DFT results

At the r²SCAN+rVV10 in VASP level, SiF4 on an initially clean (111) surface of CoSi2, topmost layers Si-Co-Si (coverage 0.91 per nm², intact) (remark: not checked against measurements; at best metastable, as a reacted form is lower in r2SCAN+rVV10) shows an adsorption energy, negative when adsorption is favourable of -0.26 eV.

At the HSE06-D3//r²SCAN+rVV10 level, Si2H6 adsorbed on the hydroxylated anatase TiO2 (001) surface (4.7 terminal OH nm⁻²) (coverage 0.78 per nm², intact) (remark: not checked against measurements; the real surface's reconstruction is left out; at best metastable, as a reacted form is lower in r2SCAN+rVV10) shows an adsorption energy, negative when adsorption is favourable of -0.57 eV.

According to rev-vdW-DF2, CH2CNH adsorbed on Ni-terminated δ-Ni2Si(100) (axes b < a < c) (remark: this method missed its lab check) has a surface binding energy of the adsorbate, E_b (negative if bound) of -2.05 eV and a formation energy relative to CH4(g), NH3(g) and H2(g) of 2.26 eV.

At the ωB97M-V//r²SCAN+rVV10 level, Zr(OEt)4 adsorbed on α-cristobalite SiO2(101) with 4.9 single silanols per nm² (coverage 0.61 per nm², intact) (remark: the same calculation in r2SCAN+rVV10 missed its lab check; counts from the monomer, though the vapour can be largely dimers) shows an adsorption energy, negative when adsorption is favourable of -1.48 eV.

According to rev-vdW-DF2, SiH3Cl adsorbed on Si-terminated NiSi2(111) precovered with 3.3 (EtCp) per nm² (1.54 nm² cell) (remark: this method missed its lab check on clean surfaces; the layer has a lower arrangement that the search missed; the search may have missed a lower arrangement of the layer) has a surface binding energy of the adsorbate, E_b (negative if bound) of -0.33 eV.

At the r²SCAN+rVV10 level, SiH3(NMe2) adsorbed on bare Si0.5Ge0.5(100), with buckled dimers (p(2×2)) (coverage 0.82 per nm², intact) (remark: this method missed its lab check; one random arrangement of the alloy; at best metastable, as a reacted form is lower in r2SCAN+rVV10) shows an adsorption energy, negative when adsorption is favourable of -1.71 eV.

At the rev-vdW-DF2//r²SCAN+rVV10 level, NH3 adsorbed on GaN(10-10), with one NH2 on each top Ga and one H on each top N (coverage 1.01 per nm², intact) (remark: not checked against measurements) shows an adsorption energy, negative when adsorption is favourable of -0.36 eV.

According to RPBE, H2Se(ads) on clean W(110) (coverage 0.88 per nm², intact) (remark: the same calculation in r2SCAN+rVV10 missed its lab check; at best metastable, as a reacted form is lower in r2SCAN+rVV10) has an adsorption energy, negative when adsorption is favourable of -0.51 eV.

According to vdW-DF2, 3-hexyne adsorbed on bare Co(0001) (coverage 0.68 per nm², intact) (remark: the same calculation in r2SCAN+rVV10 missed its lab check) has an adsorption energy, negative when adsorption is favourable of -1.43 eV.

At the RPBE//rev-vdW-DF2 level, H2 adsorbed on Si-terminated TaSi2(10-12) (remark: the same calculation in rev-vdW-DF2 missed its lab check) shows a surface binding energy of the adsorbate, E_b (negative if bound) of 0.01 eV.

According to RPA@PBEsol//r²SCAN+rVV10, SiH4 adsorbate on a fluorinated m-HfO2(-111) slab, 18.3 F atoms/nm² (coverage 0.76 per nm², intact) (remark: not checked against measurements; the surface is metastable, as it has a lower form) has an adsorption energy, negative when adsorption is favourable of -0.22 eV.

According to ωB97M-V//r²SCAN+rVV10, CH4 adsorbed on Si(110), with one H on each top Si atom (coverage 0.80 per nm², intact) (remark: not checked against measurements) has an adsorption energy, negative when adsorption is favourable of -0.12 eV.

At the r²SCAN+rVV10//rev-vdW-DF2 level, c-[C(C(CH2)(CH3))CHCHC(CH3)CHCH] adsorbed on Ru(10-15) (remark: the same calculation in rev-vdW-DF2 missed its lab check) shows a surface binding energy of the adsorbate, E_b (negative if bound) of -4.55 eV and a reaction energy of formation from gaseous CH4 and gaseous H2 of 6.77 eV.

According to rev-vdW-DF2//r²SCAN+rVV10, amorphous Si3N4 with 4.3 NH2 and 4.3 NH per nm², with adsorbed Si2H6 (coverage 0.86 per nm², intact) (remark: not checked against measurements; one small patch, and a learned potential made the glass; the surface is metastable, as it has a lower form) has an adsorption energy, negative when adsorption is favourable of -0.46 eV.

According to r²SCAN+rVV10, NH3 on fluorinated wurtzite ZnO(0001) (5.6 bridging F/nm²) (coverage 0.92 per nm², intact) (remark: not checked against measurements; the slab has an unscreened polarization field; a bond of the surface opens) has an adsorption energy, negative when adsorption is favourable of -1.39 eV.

According to RPBE-D3//r²SCAN+rVV10, ZrCp(NMe2)3 adsorbed on a free sheet of graphene (coverage 0.77 per nm², intact) (remark: not checked against measurements) has an adsorption energy, negative when adsorption is favourable of -0.68 eV.